First-principles data

MgP2 (Pna21)
functional: MACE-MPA-0 (machine-learned potential)
bulk modulus: 56 GPa

ScSbSe3 (R3m)
functional: rev-vdW-DF2
bulk modulus: 37 GPa